Compound; Case; Functional; Remark; BE(Zr 3d5/2) relative to E_vac of the surface prior to adsorption (single-line experimental calibration) [eV]
OH-terminated m-ZrO₂(1̄11) (4.5 bridging OH nm⁻²); "surface Zr atom (bonded to 6 O, and to N of the adsorbate; 1.3 Å below the adsorbate-free surface's top heavy atom) beside the adsorbed product of the step O-H* + O-Hf(NMe2)3* → (O)2Hf(NMe2)2* + HNMe2 (earlier: Hf(NMe2)4 binds at O-H and loses NMe2 as HNMe2), surface concentration Γ = 0.75 nm⁻²"; HSE06 ΔSCF on r2SCAN+rVV10 geometries; "its lab check passed, but had no case like this; its calibration, in a metal, may not carry over; the product may have lower forms; less sure for a transition metal in a compound"; 186.00